Q: What does DFT (r2SCAN) give for Y2Mg3Ni2 (C2/m)?
A: The field gradient Vzz (Y) is 2.34 ×10²¹ V/m², the field gradient's asymmetry (Y) is 0.89, the field gradient Vzz (Ni) is -3.91 ×10²¹ V/m², the field gradient's asymmetry (Ni) is 0.40, the quadrupole coupling size (Ni) is 15.3 MHz and the highest NQR line (Ni) is 7.85 MHz.

Q: What does r2SCAN+rVV10 give for CeHCl5 (C2/c)?
A: The field gradient Vzz (Ce) is -17.3 ×10²¹ V/m², the field gradient's asymmetry (Ce) is 0.50, the field gradient Vzz (H) is 0.61 ×10²¹ V/m², the field gradient's asymmetry (H) is 0.08, the quadrupole coupling size (H) is 0.042 MHz and the highest NQR line (H) is 0.032 MHz.

Task: estimate the r2SCAN+rVV10 result for C16H20O3S (Cc).
Answer: field gradient Vzz (S) -2.71 ×10²¹ V/m², field gradient's asymmetry (S) 0.75, quadrupole coupling size (S) 4.55 MHz and highest NQR line (S) 2.48 MHz

Task: estimate the DFT (r2SCAN) result for TiWTc (Cmcm).
Answer: field gradient Vzz (Ti) -0.75 ×10²¹ V/m², field gradient's asymmetry (Ti) 0.34, quadrupole coupling size (Ti) 4.47 MHz, highest NQR line (Ti) 0.946 MHz, field gradient Vzz (W) 6.70 ×10²¹ V/m² and field gradient's asymmetry (W) 0.31

Task: estimate the DFT (r2SCAN) result for DyRuAsO (P4/nmm).
Answer: field gradient Vzz (Ru) 4.90 ×10²¹ V/m², field gradient's asymmetry (Ru) 0.00, quadrupole coupling size (Ru) 54.4 MHz, highest NQR line (Ru) 16.3 MHz, field gradient Vzz (As) -6.52 ×10²¹ V/m² and field gradient's asymmetry (As) 0.00

Q: What does DFT (r2SCAN) give for CaFeRh (Imma)?
A: The field gradient Vzz (Ca) is -0.88 ×10²¹ V/m², the field gradient's asymmetry (Ca) is 0.59, the quadrupole coupling size (Ca) is 0.873 MHz, the highest NQR line (Ca) is 0.180 MHz, the field gradient Vzz (Fe) is -5.27 ×10²¹ V/m² and the field gradient's asymmetry (Fe) is 0.53.

Q: What does DFT (r2SCAN) give for La(SO4)Br (C2/m)?
A: The field gradient Vzz (La) is -4.10 ×10²¹ V/m², the field gradient's asymmetry (La) is 0.93, the quadrupole coupling size (La) is 20.4 MHz, the highest NQR line (La) is 3.97 MHz, the field gradient Vzz (S) is -1.92 ×10²¹ V/m² and the field gradient's asymmetry (S) is 0.93.

Q: What does DFT (r2SCAN) give for MgCu4Zn2 (I4/mmm)?
A: The field gradient Vzz (Mg) is -0.14 ×10²¹ V/m², the field gradient's asymmetry (Mg) is 0.00, the quadrupole coupling size (Mg) is 0.653 MHz, the highest NQR line (Mg) is 0.196 MHz, the field gradient Vzz (Cu) is 2.45 ×10²¹ V/m² and the field gradient's asymmetry (Cu) is 0.87.